α-cristobalite SiO2(101) with 4.9 single silanols per nm², reaction O-GaEt2* + NH2 → O-GaEt(CH2CH2)* + NH3 (hydrogen abstraction by a radical; following O-H* + GaEt3 → O-GaEt2* + C2H6; the grafted Ga is bonded to one O and one OH of the surface), 1.63 nm² cell by RPBE//r²SCAN+rVV10 (remark: not checked against measurements) → reaction energy with reactants and products at infinite separation -0.62 eV, reaction energy from isolated reactants to adsorbed products (before desorption) -0.95 eV, desorption energy of the gaseous byproduct 0.33 eV
scission of surface-bound SiFCH3 into surface-bound CH3 and SiF on the Si/Ti termination of Ti5Si3(0001) by r²SCAN+rVV10//rev-vdW-DF2 (remark: not checked against measurements; run without spin, with rev-vdW-DF2's change with spin added; the program warned about an electronic state) → ΔEr (each adsorbed species calculated separately) -0.23 eV
the reaction Al(Me-amd)(CH3)2* → Al(CH3)2* + Me-amd* on Al/Ru-terminated RuAl(110), Me-amd: N,N'-dimethylacetamidinate by r²SCAN+rVV10//rev-vdW-DF2 (remark: this method puts whole depositions too far uphill; the slab's lower magnetic state isn't used) → ΔEr (each adsorbed species calculated separately) -0.05 eV
reaction Ta((CH3)3CN)(HN(CH3)2)(NH2)* → Ta((CH3)3CN)(NH2)* + HN(CH3)2* on N-terminated ε-TaN(10-11) by r²SCAN+rVV10//rev-vdW-DF2 (remark: this method puts whole depositions too far uphill) → ΔEr (each adsorbed species calculated separately) -0.43 eV
Cl-terminated Si0.5Ge0.5(100)-(2×1) surface with one Cl per dimer atom, etch step (*Ge)SiCl3 + Cl(g) → *Ge• + SiCl4(g) (Cl• breaking the last Si-Ge back bond, from the Si side; once the site has reacted with 2 Cl2), at a site where one Si atom starts bonded to Cl at 2.07, Cl at 2.07, Cl at 2.09, Cl at 2.68, Ge at 2.55 Å, 1.22 nm² cell by rev-vdW-DF2//r²SCAN+rVV10 (remark: not checked against measurements; includes the strain of a crowded layer; one random arrangement of the alloy; other bonds change too; without the halogen atom's spin-orbit coupling) → ΔE (separated reactants → separated products) -4.22 eV, reaction energy from the separated reactants to the adsorbed products, before desorption -4.52 eV
reaction cyclo[C(CH)CCCHCH]* → cyclo[CCCCHCH]* + CH* on Al-terminated D023-ZrAl3(110) by r²SCAN+rVV10//rev-vdW-DF2 (remark: not checked against measurements) → ΔEr (each adsorbed species calculated separately) 0.48 eV
conversion of adsorbed AlH3 and adsorbed NiCl2 into adsorbed AlH3Cl and adsorbed NiCl on Al-terminated Ni2Al3(10-11) by rev-vdW-DF2 (remark: this method puts whole depositions too far uphill) → ΔEr (each adsorbed species calculated separately) -0.03 eV
CF* → C* + F* on Pt(111) by RPBE//rev-vdW-DF2 (remark: not checked against measurements) → ΔEr (each adsorbed species calculated separately) 1.23 eV
the reaction Hf(N(CH3)2)(NH2)* → Hf(NH2)* + N(CH3)2* on Hf/N-terminated HfN(100) by r²SCAN+rVV10//rev-vdW-DF2 (remark: this method puts whole depositions too far uphill) → ΔEr (each adsorbed species calculated separately) 1.23 eV
reaction tmm* → CH2C(CH)CH2* + H* on Al/Cu-terminated η2-CuAl(001) (axes b < c < a), tmm: trimethylenemethane by RPBE//rev-vdW-DF2 (remark: not checked against measurements) → ΔEr (each adsorbed species calculated separately) 1.03 eV
a-SiCN:H with 21 at.% H (modeled as Si46N32C26H28), reaction Si-H + HCl → Si-Cl + H2 of one molecule with one Si-H bond, search over bonds of this kind, lowest result by r²SCAN+rVV10 (remark: this method missed its lab check on reaction energies; the glass is a bond-switching model; this glass's gap and easiest reactions may be those of defects) → reaction energy (relative to the gas-phase molecule and pristine glass, by-product in the gas phase, negative if exothermic) -1.20 eV
reaction cyclo[C(CH3)CH2CH2CH2CH]* → cyclo[C(CH3)CH2CH2CHCH]* + H* on Si-terminated ZrSi2(021) (axes c < a < b) by r²SCAN+rVV10//rev-vdW-DF2 (remark: not checked against measurements) → ΔEr (each adsorbed species calculated separately) -0.19 eV
bare Al(111) surface, reaction Cl* + AlMe2* → AlMe2Cl (ligand's removal by a reducing agent's fragment; following AlMe2Cl → AlMe2* + Cl*; the grafted Al is bonded to two Al of the surface), 1.10 nm² supercell by r²SCAN+rVV10 (remark: not checked against measurements) → ΔE_rxn (separated products) 0.47 eV, E_rxn, adsorbed final state, no desorption -0.45 eV, desorption energy E_des (gaseous product) 0.92 eV
CH3CH2I* → C2H5* + I* on Ir(111) already carrying 2.9 × 10¹⁴ PF3/cm², supercell area of 1.03 nm² by RPBE//rev-vdW-DF2 (remark: not checked against measurements) → ΔEr (each adsorbed species calculated separately) -0.78 eV
otherwise hydrogen-covered germanium (001)-(2×1) surface, reaction SiH3* + H* → SiH2* + H2(g) (elimination from an adsorbed fragment; the group's H leaves with the other site's H) at neighbouring atoms of two dimers in one row (Ge-SiH3 and Ge-H), 2.56 nm² supercell by HSE06-D3(BJ)//r²SCAN+rVV10 with a ωB97M-V cluster correction (remark: not checked against measurements) → ΔE_rxn (separated products) 1.24 eV, E_rxn, adsorbed final state, no desorption 1.16 eV
reaction Mo((CH3)3CN)2(N(CH3)2)* → Mo((CH3)3CN)2* + N(CH3)2* on Si-terminated Mo5Si3(110) by optB88-vdW//rev-vdW-DF2 (remark: this method puts whole depositions too far uphill) → ΔEr (each adsorbed species calculated separately) -1.38 eV
a-Si:H with 10 at.% H (H12Si108 model), reaction Si-Si + HBr → Si-Br + H-Si of one molecule with one Si-Si bond, at a 2.35 Å bond chosen as representative, where the Si under attack is bound to 4 Si and the departing Si to 4 Si, the latter's back bonds at 98°, 100° and 102° to the bond by r²SCAN+rVV10 (remark: this method missed its lab check on reaction energies; a learned potential made the glass; some cells of the glass have a lower form; the molecule splits at another bond first) → net reaction energy E_rxn (reference: molecule in vacuum and empty glass matrix, negative values favorable) 1.91 eV
SiFI(a) → SiI(a) + F(a) on CoSi2(110)-Co/Si by rev-vdW-DF2 (remark: not checked against measurements) → ΔEr (each adsorbed species calculated separately) -0.10 eV
bond scission of adsorbed CH2CH that gives CH2* and CH* on the Al-terminated (100) surface of NiAl by RPBE//rev-vdW-DF2 (remark: not checked against measurements) → ΔEr (each adsorbed species calculated separately) -0.56 eV
unpassivated Si(100) with a p(2×2) buckled-dimer reconstruction, reaction SiH(NMe2)3 → SiH(NMe2)2* + NMe2* (dissociative adsorption), cell area 1.18 nm² by rev-vdW-DF2//r²SCAN+rVV10 (remark: not checked against measurements; other bonds change too) → reaction energy relative to the separated reactants -2.75 eV
SiH2I2* → SiHI2* + H* on the Ni-terminated δ-Ni2Si(100) surface (b < a < c setting) with 13.4 Si/nm² preadsorbed, supercell area of 1.05 nm² by optB88-vdW//rev-vdW-DF2 (remark: not checked against measurements; the surface itself rearranges) → ΔEr (each adsorbed species calculated separately) -1.32 eV
the reaction AlH(iPr-amd)* → Al(iPr-amd)* + H* on Al/Cu-terminated θ-CuAl2(101), iPr-amd: N,N'-diisopropylacetamidinate by r²SCAN+rVV10//rev-vdW-DF2 (remark: this method puts whole depositions too far uphill) → ΔEr (each adsorbed species calculated separately) -0.13 eV
reaction TiCpCl3* + SiH3* → TiCpCl2* + SiH3Cl* on Si/Ti-terminated C54-TiSi2(131) (axes a < b < c) by RPBE//rev-vdW-DF2 (remark: this method puts whole depositions too far uphill) → ΔEr (each adsorbed species calculated separately) -0.57 eV
the reaction Mo(CH2CHCH2)Cp(CO)2* + H* → Mo(CH2CHCH2)(CO)2* + CpH* on Mo(111) by r²SCAN+rVV10//rev-vdW-DF2 (remark: this method puts whole depositions too far uphill) → ΔEr (each adsorbed species calculated separately) -0.35 eV